| Crystal | Symmetry | Theory | Remark | Result |
|---|---|---|---|---|
| NiSeO3 | Pnma | r²SCAN | not the ground state | net magnetization 0.40 μB per atom |
| SbGaS2Se | Cm | LDA | doubtful: it relaxed to a cell whose proportions differ from the given one's by over 8% | direction-averaged hole mass mh (harmonic mean) 0.762 m_e |
| TiPt2Se6 | C2/m | rev-vdW-DF2 | - | formation energy -0.57 eV per atom |
| Ba4PTe2Br | I4/mmm | MS-B86bl | - | calculated energy gap 1.30 eV |